Simulation summary

crystal & symmetry & case & method & remark & result \\
\hline
HfSiO4 & I41/amd & Cu on Hf's site, net spin 2 μB at charge -1 and 1 μB at charge -2 & HSE06 hybrid DFT & such values missed their lab check & relaxation energy in charge state -1, from the equilibrium geometry of charge state -2 1.15 eV; electron–phonon coupling strength (Huang–Rhys factor) in charge state -1, from the geometry of charge state -2 28; accepting-mode phonon energy ħΩ for charge state -1, along the -1/-2 configuration coordinate 35 meV; relaxation energy in charge state -2, from the equilibrium geometry of charge state -1 1.15 eV; electron–phonon coupling strength (Huang–Rhys factor) in charge state -2, from the geometry of charge state -1 45; accepting-mode phonon energy ħΩ for charge state -2, along the -1/-2 configuration coordinate 20 meV \\
amorphous ternary oxide containing indium and zinc in a mole ratio of 5 to 1 & - & O atom (bonded to 4 In; 3.49 Å from the defect) at an O vacancy (charge 0; the missing O was bonded to 1 In and 2 Zn; nearest metals Zn at 1.6 Å, Zn at 1.6 Å, In at 1.8 Å, In at 3.1 Å and In at 3.6 Å) & r2SCAN meta-GGA & not checked against measurements; a learned potential made the glass; with the core hole its sign may differ & ΔE$_{B}$(O 1s, initial state) with respect to the pristine-film O average -0.02 eV; defect-induced initial-state shift in the O 1s binding energy of the same atom -0.13 eV \\
corundum (aluminum(III) oxide) & - & Zr-Ca pair (ZrAl–CaAl), charge -1, spin 1/2, about C3 symmetry, nucleus: O with 2 Al at 1.81 to 1.82 Å, 1 Zr at 2.14 Å and 1 Ca at 2.29 Å, 2.14 Å from the atom with the most spin, mean of 3 alike & HSE06 hybrid DFT & - & oxygen-17 hyperfine interaction tensor eigenvalue closest to zero 1.45 MHz; intermediate-magnitude principal value of the ¹⁷O hyperfine tensor 1.86 MHz; oxygen-17 hyperfine interaction tensor eigenvalue farthest from zero -7.33 MHz; core-polarization contribution to the ¹⁷O isotropic hyperfine coupling constant 1.45 MHz \\
gallium at the coincidence-lattice interface of copper (111) with the titanium-terminated (111) face of TiN & - & one solute atom per 0.66 nm², matched at 4:3 surface cells, rotated by 30°, TiN strained by -2.4% and -2.4% & r2SCAN meta-GGA & this method missed its lab check; an idealized interface, with no sites tried inside the TiN; the conductor would break within itself first & change in ideal work of separation per segregant atom, Rice-Wang thermodynamic model, segregant on the Cu fracture surface (negative if embrittling) -0.17 eV; work of separation with solute minus that without, per area (solute on the Cu side of the fracture) -0.04 J m⁻² \\
cluster of 5 Ni atoms on the bare RuO$_{2}$(110) surface & - & unreacted with the surface & DFT (PBEsol) & the same calculation in r2SCAN+rVV10 missed its lab check; the slab's magnetism may be an artefact & heaped or upright minus flat-lying energy difference -0.64 eV \\
formation of Rh(CO)$_{2}$ and GeH$_{3}$Cl from RhCl(CO)$_{2}$ and GeH$_{3}$ via gas-phase abstraction & - & - & ωB97M-V//ωB97X-D3(BJ) & - & quantum tunnelling correction factor at 100 °C from the Eckart model for the highest transition state 1; quantum tunnelling correction factor at 200 °C from the Eckart model for the highest transition state 1; quantum tunnelling correction factor at 300 °C from the Eckart model for the highest transition state 1; quantum tunnelling correction factor at 400 °C from the Eckart model for the highest transition state 1 \\
amorphous ternary oxide containing gallium and zinc in a mole ratio of 1 to 1 & - & 36 Zn atoms, defect-free, quenched sample 8 & r2SCAN meta-GGA & such values missed their lab check; a learned potential made the glass & ⁶⁷Zn C_Q magnitude averaged over all sites 21.2 MHz; ⟨abs(C_Q)⟩ of ⁶⁷Zn over the 29 sites with 4 Zn–O bonds each 21.3 MHz; ⟨abs(C_Q)⟩ of ⁶⁷Zn over the 7 sites with 5 Zn–O bonds each 20.8 MHz \\
Cu on Sc sites at the coincidence-matched interface of Si-terminated 3C-SiC(111) with Al$_{3}$Sc(111) & - & one solute atom per 1.16 nm², matched at 4:13 surface cells, rotated by 13.9°, SiC strained by 4.1% and 4.1% & r2SCAN meta-GGA & not checked against measurements; an idealized interface, with no sites tried inside the SiC; the conductor would break within itself first; includes a transfer of charge that parted faces wouldn't have & E$_{seg}$^surf for solute left on SiC after separation (reference: substitutional site in bulk Al$_{3}$Sc, negative if bound) 0.42 eV \\